First-principles data

With r²SCAN+rVV10, we obtain for the reaction MoCl5 → MoCl4* + Cl* at a full inhibitor layer of acetylacetone (enol) (bound by Hacac + OH* → C5H7O2* + H2O; 2.5 per nm²), less one molecule per cell, on non-crystalline RuO2 skin on Ru(0001) carrying 3.8 OH groups per nm² (native oxide of ruthenium, modelled) (surface cell area 1.57 nm²) (remark: one patch of a glass that a learned potential made) a Bader atomic charge of the Ru atom taking part in the reaction, at the transition state of 1.34 e, a Bader atomic charge of the Mo atom taking part in the reaction, at the transition state of 2.21 e and a Bader atomic charge of the Cl atom taking part in the reaction, at the transition state of -0.47 e.
With r²SCAN+rVV10, we obtain for the reaction Ir(acac)3 → C15H20IrO6* + H* (by C-H scission; Ir(acac)3 = tris(acetylacetonato)iridium) on pristine Ru(0001) (surface cell area 1.57 nm²) a Bader atomic charge of the Ru atom taking part in the reaction, at the transition state of 0.06 e, a Bader atomic charge of the C atom taking part in the reaction, at the transition state of -0.09 e and a Bader atomic charge of the H atom taking part in the reaction, at the transition state of -0.03 e.